When Ga₃PSb₂ [I4̄m2, No. 119] (at 1 GPa) is calculated with PET-OMat-S (machine-learned potential), the average volume per atom is 26 A^3/atom.
We ran mBEEF on GaAlB₂N₄ [R3m, No. 160] and found that its average volume per atom is 8 A^3/atom.